Computed values

Al1 N1, nearest-neighbor Ti_Al–Sc_Al pair; DFT-HSE06; net spin moment (charge +1): 0 μB; net spin moment (charge 0): 1 μB; net spin moment (charge -1): 2 μB
C1 Cu1 N1 S1 [P6_3mc, No. 186], electron trapped by its own lattice distortion; DFT-r2SCAN; trapping energy: 0.42 eV; level below conduction band: 1.74 eV; distortion energy: 1.32 eV
Mg2 N3 Ta1 [C2/m, No. 12]; DFT-r2SCAN; computed band gap: 1.54 eV
Bi2 Ca1 Hf1 O6 [R3, No. 146], N_O, 9b site (0.01, 0.42, 0.78); r2SCAN with HSE06 band edges; zero phonon line (electron capture at charge 0): 3.16 eV; relaxation energy (electron capture at charge 0): 0.90 eV; mean phonon energy (electron capture at charge 0): 46 meV; lower bound on the Huang Rhys factor (electron capture at charge 0): 19.8; classical barrier to nonradiative capture (electron capture at charge 0): 1.41 eV; emission peak if radiative (electron capture at charge 0): 2.26 eV
Mo3 O12 Y2 [Pba2, No. 32], Y_i, Δμ at the growth limit of lowest defect ΔH_f; r2SCAN with HSE06 band edges (remark: further charges may be stable); formation energy with Fermi level in mid gap: 0.07 eV
Co1 La2 Si3(10-10) surface [P6/mmm, No. 191], outermost layer half a layer of La, subsurface 2 Si; DFT-r2SCAN; surface energy: 1.50 J/m²
Na2PdF4 [P21/c], (100) surface, ending in Na over 2 F, from the bulk band edges; DFT-r2SCAN; electron affinity: 3.22 eV
Ba1 O20 Ti10(01-1) surface [P-1, No. 2], outermost layer Ba, subsurface 5 O; r2SCAN+U; tensile surface stress averaged over directions: 0.5 N/m
Cu5 O12 P2(120) surface [P-1, No. 2], outermost layer half a layer of O, subsurface O, half a layer of O and CuO2P; DFT-r2SCAN; surface energy: 0.65 J/m²
Mg1 Se4 Zn3 [I-42m, No. 121], Se_i; r2SCAN with HSE06 band edges; zero phonon line (electron capture at charge +1): 2.29 eV; relaxation energy (electron capture at charge +1): 0.31 eV; mean phonon energy (electron capture at charge +1): 26 meV; lower bound on the Huang Rhys factor (electron capture at charge +1): 11.8; classical barrier to nonradiative capture (electron capture at charge +1): 3.20 eV; emission peak if radiative (electron capture at charge +1): 1.98 eV
antifluorite Na2S [Fm-3m, No. 225], Ni_Na, Δμ at the growth limit of lowest defect ΔH_f; r2SCAN with HSE06 band edges; formation energy with Fermi level in mid gap: 1.37 eV
rankinite (Ca3Si2O7), (10-1)-oriented surface, outermost layer O, subsurface O, Ca and SiO, from the bulk band edges; DFT-r2SCAN; electron affinity: 1.70 eV